Computed values

formula  system  functional  remark  rise in G at 25 °C evaluated between the same two points as the ωB97M-V barrier [kJ/mol]
B(OH)2-OSi(OH)3 + HF reaction in water (B–O cleavage, borosilicate glass cluster model)  associative pathway, 3 additional explicit waters, etchant concentration 1 mol/L  B3LYP-D4/C-PCM  this method missed its lab check  39.1
H3PO4-assisted hydrolysis of the Si–N bond in the silicon nitride cluster model Si(NHSiH3)3-NH2 in aqueous solution  associative pathway, 3 additional explicit waters, etchant concentration 1 mol/L  B3LYP-D4/C-PCM  this method missed its lab check; ωB97M-V's Si-N barriers are far below those from measured etch rates  59.4
the aqueous cleavage of the Si-O bond of SiF3-OSi(NH2)3 (a cluster model of silicon oxynitride) by F⁻  3 further explicit waters, etchant at 1 mol/L, associative path  B3LYP-D4/C-PCM  this method missed its lab check  47.7
NH2O⁻-mediated Si–N bond breaking in the Si(OH)3-N(SiH3)2 cluster model of silicon nitride in water  associative pathway, 3 additional explicit waters, etchant concentration 1 mol/L  B3LYP-D4/C-PCM  this method missed its lab check; ωB97M-V's Si-N barriers are far below those from measured etch rates  96.6
oxidation of the Ga–P bond in the GaP cluster model Ga(OH)2(H2O)-PH2 by Cl2 in aqueous solution  multistep oxidation in 1 M etchant with 3 extra explicit solvent waters  B3LYP-D4/C-PCM  this method missed its lab check; rough, as its top isn't a saddle; the metal has fewer neighbors than in many solids, so may react far more easily than its film; the metal may hold too few waters; ωB97M-V's barriers on metals are below measured ones  6.3
the aqueous cleavage of the Si-N bond of Si(CH3)3-NHSiH3 (a cluster model of SiCN) by OH⁻  3 further explicit waters, etchant at 1 mol/L, associative path  B3LYP-D4/C-PCM  this method missed its lab check; ωB97M-V's Si-N barriers are far below those from measured etch rates  113.0
breaking of the germanium-germanium bond in GeHF2-GeH3 (a molecular model of germanium) by the HF2⁻ ion in water  associative pathway, 3 additional explicit waters, etchant concentration 1 mol/L  B3LYP-D4/C-PCM  this method missed its lab check; B3LYP-D4 and ωB97M-V disagree, so the saddle may be misplaced; ωB97M-V's barriers for Ge and SiGe are far above those from measured etch rates  164.2
the aqueous cleavage of the Sn-O bond of Sn(OH)3-OGa(OH)2(H2O) (a cluster model of an oxide of In, Ga, Zn or Sn, such as IGZO or ITO) by H2O2 (keeping its O-O bond)  3 further explicit waters, etchant at 1 mol/L, a path on which the metal first binds the new group  B3LYP-D4/C-PCM  this method missed its lab check; the metal has fewer neighbors than in many solids, so may react far more easily than its film; the metal may hold too few waters; ωB97M-V's barriers on metals are below measured ones; forms with a further bridge, which can be much lower, were left out  41.5
the aqueous cleavage of the Si-H bond of Si(SiH3)(OH)2-H (a cluster model of silicon) by HF  3 further explicit waters, etchant at 1 mol/L, associative path  B3LYP-D4/C-PCM  this method missed its lab check  71.2
Ge–O bond cleavage in Ge(OH)3-OSi(OH)3 (a cluster model of SiGe oxide) by aqueous HF2⁻  associative pathway, 3 additional explicit waters, etchant concentration 1 mol/L  B3LYP-D4/C-PCM  this method missed its lab check  28.3
the aqueous cleavage of the B-O bond of B(OH)2-OB(OH)2 (a cluster model of B2O3) by HF  3 further explicit waters, etchant at 1 mol/L, associative path  B3LYP-D4/C-PCM  this method missed its lab check  46.7
aqueous cleavage of the Si-N bond of Si(OSi(OH)3)(OH)2-NHSiH3 (a cluster model of nitride with silica on it) by HF with H3O⁺  with 3 extra water molecules treated explicitly, 1 mol L⁻¹ preassembled etchant, via an associative pathway  B3LYP-D4/C-PCM  this method missed its lab check; ωB97M-V's Si-N barriers are far below those from measured etch rates  20.9
oxidation of the Si–Ge bond in the SiGe cluster model SiH(GeH3)(OH)-GeH3 by H2O2 in aqueous solution  multistep oxidation in 1 M etchant with 3 extra explicit solvent waters  B3LYP-D4/C-PCM  this method missed its lab check; ωB97M-V's barriers for Ge and SiGe are far above those from measured etch rates  81.9
the aqueous cleavage of the Si-C bond of Si(CH2SiH3)(OH)2-CH2SiH3 (a cluster model of SiC or SiCO) by F⁻  3 further explicit waters, etchant at 1 mol/L, associative path  B3LYP-D4/C-PCM  this method missed its lab check  165.0
F⁻-assisted hydrolysis of the Si–O bond in Si(OSiH3)(OH)2-OSiH3 (SiO2 cluster model) in aqueous solution  associative pathway, 3 additional explicit waters, etchant concentration 1 mol/L  B3LYP-D4/C-PCM  this method missed its lab check  81.2
HF-mediated Si–N bond cleavage in the Si(NHSiH3)(OH)2-NHSiH3 cluster model of SiN_x in water  associative pathway, 3 additional explicit waters, etchant concentration 1 mol/L  B3LYP-D4/C-PCM  this method missed its lab check; another path, with a much lower barrier, may be taken instead; ωB97M-V's Si-N barriers are far below those from measured etch rates  54.9